DFT results

1. BaCu2Al (R-3m): r2SCAN meta-GGA shortest Cu–Al distance 2.50 angstrom, shortest Ba–Cu distance 3.16 angstrom
2. K2Mg3GeAs4 (C222): r2SCAN+rVV10 shortest Ge–As distance 2.51 angstrom, shortest Mg–As distance 2.63 angstrom, shortest K–As distance 3.50 angstrom
3. NaIn2NpBr6 (R3): r2SCAN+U shortest Np–Br distance 2.89 angstrom, shortest Na–Br distance 2.93 angstrom, shortest In–Br distance 3.26 angstrom
4. LiDyGe (P-62m): r2SCAN meta-GGA shortest Li–Ge distance 2.68 angstrom, shortest Dy–Ge distance 2.98 angstrom
5. Ti6AlSb (Amm2): r2SCAN meta-GGA nearest-neighbour Ti–Ti distance 2.77 angstrom, shortest Ti–Al distance 2.81 angstrom, shortest Ti–Sb distance 2.84 angstrom
6. Y8BTe4Se3 (R-3m): r2SCAN+rVV10 shortest Y–B distance 2.62 angstrom, shortest Y–Se distance 2.84 angstrom, shortest Y–Te distance 3.07 angstrom
7. YV6Ge6 (P6/mmm): r2SCAN meta-GGA shortest V–Ge distance 2.58 angstrom, nearest-neighbour Ge–Ge distance 2.69 angstrom, shortest Y–Ge distance 2.87 angstrom
8. MnZr3S6 (Cmc21): r2SCAN meta-GGA shortest Mn–S distance 2.33 angstrom, shortest Zr–S distance 2.57 angstrom
9. Rb2PbSi2O7 (C2/c): r2SCAN meta-GGA shortest Si–O distance 1.60 angstrom, shortest Pb–O distance 2.15 angstrom, shortest Rb–O distance 2.81 angstrom
10. U4PSe3 (P2/m): r2SCAN meta-GGA shortest U–P distance 2.84 angstrom, shortest U–Se distance 2.90 angstrom
11. KHg5Br11 (C2/m): r2SCAN+rVV10 shortest Hg–Br distance 2.46 angstrom, shortest K–Br distance 3.37 angstrom
12. Sr2AgAu (Pmc21): r2SCAN meta-GGA shortest Ag–Au distance 2.90 angstrom, shortest Sr–Au distance 3.30 angstrom